Simulation summary

Calculations on M'-type YTaO₄ ((100) plane strained biaxially by -2%) with HSE06+BSE yield a binding energy of the first direct exciton of 1.105 eV and a BSE refractive index at 589 nm of 2.200.
Calculations on MoSTe (No. 160) ((0001) plane strained biaxially by +1%) with GW (G0W0 from r²SCAN) yield a calculated bandgap of 0.78 eV.
Calculations on TiTaWPt (No. 216) with PET-MAD-S 1.6 (machine-learned potential) yield an average volume per atom of 16.0 Å³/atom.
Calculations on RbGaH₄ (No. 216) with MACE-MPA-0 (machine-learned potential) yield an average volume per atom of 18.5 Å³/atom.
With MACE-MPA-0 (machine-learned potential), we obtain for NaLiAg2HfS4 (P-42m) a polycrystalline transverse sound velocity of 1.973 km/s and a θ_D from the mean sound velocity of 221.8 K.
With hybrid DFT (HSE06), we obtain for FeB-type TiSi (Pnma) (+0.8% biaxial strain in the (100) plane) a calculated bandgap of 0.00 eV. In experiments on unstrained TiSi (Pnma), the band gap is 0 eV (metallic, no gap).
With DFT (r2SCAN), we obtain for V₂Zn₅Fe (No. 21) a lowest zone-centre optic mode frequency (negative when imaginary) of 72.27 cm^-1.
With DFT-PBEsol, we obtain for PrNiC₂ (No. 38) a lowest zone-centre optic mode frequency (negative when imaginary) of 162.8 cm^-1.
With DFT-PBEsol, we obtain for CaLa2Ga3 (P4/mmm) a bulk modulus B of 52 GPa.
Calculations on NaLi₂Lu₃S₆ (No. 12) with DFT (r2SCAN) yield an average volume per atom of 20.2 Å³/atom.
Calculations on K₂Ag₂Cd₂SeS₃ (No. 1) with DFT-PBEsol yield a calculated bandgap of 1.82 eV.
Calculations on Ru5Ir (P-62m) with PET-MAD-S 1.6 (machine-learned potential) yield an enthalpy of formation of -0.04 eV atom⁻¹.
Calculations on Zn4InGaO7 (P63/mmc) (+2.4% biaxial strain in the (0001) plane) with DFT (r2SCAN) yield an average volume per atom of 12.1 Å³/atom.
With DFT-PBEsol, we obtain for MgPt₆Zn (No. 225) a bulk modulus B of 229 GPa.
Calculations on MnPtNi₄ (No. 65) (uniaxial [100] strain of +0.75%) with DFT-PBEsol yield an average volume per atom of 11.6 Å³/atom.
With DFT (r2SCAN), we obtain for IrRuPt2O8 (Immm) (remark: doubtful: the cells may be in different spin or electronic states, so their differences needn't come from the stated change) a total magnetic moment per atom of 0.23 μ_B/atom.
With WC, we obtain for Mn₂PtGe (No. 123) (-3.6% strain along [100], no Poisson relaxation) a total magnetic moment per atom of 1.49 μ_B/atom.
Calculations on Pd₂Ni (No. 139) (uniaxial [001] strain of +3%) with EAM (force field) yield an average volume per atom of 13.8 Å³/atom.
With DFT-PBEsol, we obtain for CsLiTeBr₄Cl₂ (No. 5) a G_VRH of 4.32 GPa, an aggregate Young's modulus Y (VRH) of 11.52 GPa, a highest phonon frequency at q = 0 for the cell used in the calculation of 279.2 cm^-1, a formation energy referenced to the P312 phases of CsLiTeCl₆ and CsLiTeBr₆ of -0.633 meV atom⁻¹, a ν (Hill average) of 0.333 and a longitudinal wave velocity of the polycrystalline aggregate of 2.257 km/s.
With PET-OMAD-S+D3(BJ) (machine-learned potential), we obtain for ZrTeS₄ (No. 12) an enthalpy of formation of -0.88 eV atom⁻¹.
Calculations on Ti₃InB (No. 221) with DFT (r2SCAN) yield a calculated density of 5.557 g/cm^3, a ⟨d_NN⟩ of 2.337 angstrom, a cell parameter a of 4.317 angstrom and a mean distance d_avg of the 2 nearest atoms from the Ti site of 2.159 angstrom.
With rVV10, we obtain for Ti2Mo2SSe7 (P3m1) (remark: without LO-TO splitting) a highest optical phonon frequency at Γ of 387 cm^-1.
With DFT (r2SCAN), we obtain for TlPbI₃ (No. 148) a harmonic average of the effective mass of holes over crystal directions of 0.543 m_0, a G_VRH of 2.90 GPa, an aggregate Young's modulus Y (VRH) of 8.18 GPa, an elastic modulus C11 of 18.40 GPa and an elastic modulus C12 of 14.43 GPa.
Calculations on ScHfZnCd (No. 99) with r²SCAN+rVV10 yield an enthalpy of formation of -0.23 eV atom⁻¹.